Simulation summary

RPBE on r2SCAN+rVV10 geometries run on capacitor at V = 0 (film: wurtzite Al0.67Sc0.33N (0001), both electrodes: TiN (111) with Ti termination), 8 cation planes thick, ordered alloy with zigzag chains of the rarer cation, rock-salt TiN strained to fit the film, abrupt single-domain model, polarized from bottom to top, with one N vacancy in the layer of cation plane 3 from the bottom, one per 55 Å², neutral cell (remark: not checked against measurements; the electrode is strained by up to 5.6%) finished: vacancy creation energy referred to N2 at 0 K, with no correction = 3.77 eV
r2SCAN+rVV10 run on wurtzite Al0.67Sc0.33N(0001) capacitor with short-circuited Pt(111) electrodes, 8 cation planes thick, ordered alloy with zigzag chains of the rarer cation, fcc Pt strained to fit the film, abrupt single-domain model, polarized from bottom to top, with one N vacancy in the outermost layer at the bottom interface, one per 55 Å², neutral cell (remark: not checked against measurements) finished: vacancy creation energy referred to N2 at 0 K, with no correction = 1.19 eV, defect-induced Bader electron gain of the bottom electrode's own atoms = 1.50, ΔNe (Bader, defect to top electrode's own atoms) = 0.02
spin-polarized r2SCAN+rVV10 on geometries relaxed without spin run on short-circuited CoAl(110)/wurtzite AlN(0001)/CoAl(110) capacitor, 8 cation planes thick, CsCl-type CoAl strained to fit the film, abrupt single-domain model, polarized from bottom to top, with one N vacancy in the outermost layer at the bottom interface, one per 42 Å², neutral cell (remark: not checked against measurements) finished: vacancy creation energy referred to N2 at 0 K, with no correction = 3.12 eV
r2SCAN+rVV10 run on ferroelectric orthorhombic (Pca2_1) Hf0.5Zr0.5O2(111) sandwiched between short-circuited Ir(111) electrodes, 6 cation planes thick, ordered alloy, fcc Ir strained to fit the film, abrupt single-domain model, polarization counted from cubic fluorite, polarized from bottom to top, with one O vacancy just under cation plane 6 from the bottom (by its place in the cubic fluorite), on a site that is fourfold in the bulk, one per 45 Å², neutral cell (remark: not checked against measurements) finished: vacancy creation energy referred to O2 at 0 K, with no correction = 5.19 eV, defect-induced Bader electron gain of the bottom electrode's own atoms = 0.14, ΔNe (Bader, defect to top electrode's own atoms) = 0.54